We ran PBEsol on an atomically thin sheet of SnGe2Sb6Te12 (remark: doubtful: it includes the strain energy of another functional's geometry) and found that its alloy formation energy referenced to the corresponding GeSb2Te4 and SnSb2Te4 sheets is 3.046 meV atom⁻¹.